am-Ga2O3, Ga atom (neighbours O at 1.82, 1.84, 1.89 and 1.91 Å; H at 1.79 Å; nearest metal Ga at 3.05 Å; 1.79 Å from the defect) at interstitial H (charge 0; as H on metal; nearest metals Ga at 1.8 Å, Ga at 2.5 Å, Ga at 2.5 Å, Ga at 2.8 Å and Ga at 3.0 Å)
functional: HSE06 on r2SCAN geometries
remark: a learned potential made the glass; this form is never the stable one in HSE06
s-projected atomic spin population (PAW sphere): -0.011 electrons
spin-up minus spin-down p occupancy of the atom's PAW sphere: 0.001 electrons
spin-up minus spin-down d occupation in the atom's PAW sphere: 0.026 electrons

single layer of SnS-type SnSe, ε_biaxial = +2%, optimised from a polar initial guess
functional: GGA-PBEsol
remark: not checked against measurements
σ_armchair (2D, tension positive): 0.99 N/m
stress along the zig-zag direction (2D, positive for tension): 1.33 N/m

clean TiN(100) slab, Cl atom (bonded to Ti of the surface) of the adsorbed product of the step SiMe3Cl → SiMe3* + Cl*, surface coverage 0.86 nm⁻²
functional: RPBE ΔSCF on r2SCAN+rVV10 geometries
remark: not checked against measurements; the product may have lower forms
core-level Cl 2p3/2 binding-energy shift (relative to Cl bonded to Si in gaseous SiMe3Cl, after adding the adsorbate-free surface's work function): -4.42 eV

Si + W system (two neutral atoms in free space), lowest electronic state found, relative to the separated-atom limit
functional: scalar-relativistic LDA
remark: not checked against measurements
interaction energy ΔE_int at 0.6 Å: 796.8 eV
interaction energy ΔE_int at 0.7 Å: 467.1 eV
interaction energy ΔE_int at 0.8 Å: 288.5 eV

CHCHCCHCH(ads) on CoSi2(110) with Co/Si termination
functional: rev-vdW-DF2
remark: this method missed its lab check
E_form using CH4 gas and H2 gas as references: 4.50 eV

4H-SiC [P63mc], P-for-Si substitution, 1×10²⁰ cm⁻³ defects of charge +1 on quasi-cubic Si sites of the 4H lattice, mean over crystal directions, ignoring scattering by free carriers
functional: PBEsol (partly with r2SCAN force constants) + T-matrix and Boltzmann transport
remark: the same calculation in r2SCAN missed its lab check on dopants that give free carriers; the defect's scattering is probably a little low
κL (300 K, defect IFC perturbation only): 404 W/m·K

Mg2Tl [P-62m], relaxed using the r2SCAN functional
functional: HSE06 + Boltzmann transport with a constant mean free path
remark: the same calculation in r2SCAN missed its lab check
single-band carrier concentration at 295 K from the absolute value of the mean RH: 6.29 ×10²² cm⁻³
μH/λ at 295 K (mean free path λ in nm): 0.616 cm²/Vs

ZrO2, tetragonal, S.G. P42/nmc, cation sites 3.12% Ga and 3.12% Nb, stress-free, Zr30GaNbO64 SQS supercell, one configuration
functional: DFT-LDA
remark: the same calculation in r2SCAN+rVV10 missed its lab check
mean strain-clamped static permittivity, electronic plus ionic: 41.0
smallest principal component of the clamped static dielectric tensor: 20.8
intermediate principal static κ at fixed strain: 48.6
largest principal static dielectric constant at fixed strain: 53.4

reaction Mo(N(CH3)2)(NH)* → Mo(HN(CH3)2)N* on Mo/N-terminated β-Mo2N(001)
functional: RPBE//rev-vdW-DF2
remark: this method puts whole depositions too far uphill; the program warned about an electronic state
reaction energy with each species adsorbed separately: 0.40 eV

the gas-phase reaction SnMe3(NH2) → SnMe3 + NH2
functional: r2SCAN-D4//PBE0-D3(BJ)
remark: not checked against measurements
bond dissociation enthalpy at 298 K: 301.5 kJ/mol

solid Ir(C5Me5)(cod), hypothetical molecular crystal, P21/c, primitive cell containing 4 f.u., structure prototype: the Co analog
functional: r2SCAN-D4//rev-vdW-DF2
remark: the same calculation in rev-vdW-DF2 missed its lab check on differences between like compounds
electronic sublimation energy (no vibrational corrections): 102.6 kJ/mol
ΔH_sub(298 K) estimated as ΔE_static − 2RT: 97.6 kJ/mol
static sublimation energy (D4 dispersion term only): 71.9 kJ/mol

bare Cu(111) slab, reaction Ru(chd)(CO)3 → Ru(CO)3* + chd* (Ru(chd)(CO)3 = tricarbonyl(1,3-cyclohexadiene)ruthenium), 0.88 nm² supercell
functional: optB88-vdW//r2SCAN+rVV10
remark: r2SCAN+rVV10 missed its lab check on barriers; a lower path may exist; crowded by its periodic images
saddle-point energy relative to the isolated reactants: -0.62 eV
largest on-path barrier, referenced to a local minimum along the path: 0.27 eV

gas-phase dissociative electron attachment e⁻ + SiMe2(OH)2 → SiMe(OH)2 + CH3⁻
functional: PBE0-D3(BJ)//ωB97X-D3(BJ)
remark: not checked against measurements
thermochemical threshold at 0 K: 3.97 eV

thermal ALD of Ru on Ru(0001) from Ru(CH2CHCH2)2(cod), then O3, then H2, doses: 10 Pa for 2 s then 100 Pa for 10 s then 100 Pa for 10 s, with 5 s purges, cod: 1,5-cyclooctadiene
functional: a mean-field microkinetic model on r2SCAN+rVV10//rev-vdW-DF2 (worse than guessing on published processes)
remark: this model missed its lab check; the model has no sink for the precursor's carbon, so any that stays limits growth; self-limited growth
net Ru loading per cycle at T = 200 °C: 0.15 atoms/nm²
net Ru loading per cycle at T = 300 °C: 1.2 atoms/nm²
net Ru loading per cycle at T = 400 °C: 1.2 atoms/nm²

diamond cubic Si [Fd-3m], B on Si's site next to a vacancy of Si, charge -1, spin 1, about C3v symmetry
functional: r2SCAN on HSE06 geometries
total spin population on the B atoms: 0.00 electrons
total spin population on the Si atoms: 2.00 electrons

unmodified tantalum (110), ordered monolayer of the thiol C12H26S (R-SH → RS* + ½ H2, R = dodecyl)
functional: optB88-vdW on rev-vdW-DF2 geometries
remark: this kind of calculation missed its lab check
most favourable monolayer density in terms of energy per molecule (of 3.72, 4.35 and 5.21): 3.72 molecules/nm²

Be-Sn co-doped wurtzite GaN with 12.5% Be and 12.5% Sn on the cation sites, stress-free, Ga36Be6Sn6N48 SQS supercell, one configuration
functional: r2SCAN meta-GGA
remark: the same calculation in r2SCAN+rVV10 missed its lab check
high-frequency dielectric constant perpendicular to the c axis: 5.65
εzz^∞ (z ∥ c): 5.88

InAl7N8 [Cm], Bi on Al's site, an ordered alloy, on the 2a site with 4 N neighbours at a mean 1.91 Å
functional: HSE06 hybrid DFT
emission linewidth at room temperature for electron capture by the +1 charge state: 0.57 eV

Mo(110), with half a layer of O in threefold hollows (2×1), C atom (bonded to H and 2 N) of intact adsorbed imidazole, coverage 0.89 per nm²
functional: r2SCAN ΔSCF on r2SCAN+rVV10 geometries
remark: its lab check passed, but had no case like this; at best metastable, as a reacted form is lower
EB(C 1s) (EF = 0, calibrated to one experimental line): 286.28 eV

bare C54-TiSi2(001), surface Ti atom (bonded to H and 7 Si, and to C and Al of the adsorbate; 0.1 Å above the adsorbate-free surface's top heavy atom) beside intact adsorbed AlMe2Cl, coverage 0.64 per nm²
functional: RPBE ΔSCF on r2SCAN+rVV10 geometries
remark: its lab check passed, but had no case like this; the thin slab distorts; the surface is metastable, as it has a lower form; its calibration, in a metal, may not carry over; at best metastable, as a reacted form is lower
EB(Ti 2p3/2) (EF = 0, calibrated to one experimental line): 454.05 eV

CH3NH2(ads) → CH3NH(ads) + H(ads) on RhAl(110) with mixed Al/Rh termination
functional: harmonic transition-state theory on r2SCAN+rVV10//rev-vdW-DF2
remark: the same calculation in rev-vdW-DF2 missed its lab check on barriers
log10(kf/s⁻¹) at 200 °C: 2.8
log10(kf/s⁻¹) at 300 °C: 4.5
log10(kf/s⁻¹) at 400 °C: 5.8
300 °C reverse rate constant per site at unit coverages, log10(k/s⁻¹): 2.3
log10 γ at 300 °C, γ = reaction probability per gas-surface collision: -2.5

splitting of adsorbed MoO2Cl into adsorbed MoO2 and one chlorine adatom on the silicon-terminated (10-11) plane of hexagonal MoSi2
functional: RPBE//rev-vdW-DF2
activation energy from the adsorbed reactant: 0.72 eV

the gas-phase reaction Co(CO)2(NO)(thf) → Co(CO)2(NO) + THF, thf: tetrahydrofuran
functional: a collision-limit estimate on ωB97M-V//PBE0-D3(BJ)
remark: not checked against measurements; spin-contaminated
log10 of an upper bound on the high-pressure rate constant in s⁻¹ at 200 °C: 10.6
log10 of an upper bound on the high-pressure rate constant in s⁻¹ at 300 °C: 12.0
log10 of an upper bound on the high-pressure rate constant in s⁻¹ at 400 °C: 13.0

interstitial O in amorphous InGaZnO4 of low density (4.75 g/cm³), at a site where it rests at charge 0 as a peroxide ion, with O bonded to In at 2.17 Å, In at 2.25 Å, and O bonded to Zn at 2.09 Å, In at 2.16 Å, Fermi level at the conduction band minimum, against ½O2
functional: HISS
remark: a learned potential made the glass; not checked against measurements, and a related check on crystals missed; one site in one model
defect formation energy E^f[X^q] for q = 0: 0.39 eV